DFT results

Calculations on samarium indium sulfide (SmInS3) in Pmc21 with HSE06+D3 (remark: 4f levels left out) yield a calculated band gap of 2.20 eV.
Calculations on NaInGeSiAs4 in I-4 with HSE06 yield a calculated band gap of 0.84 eV.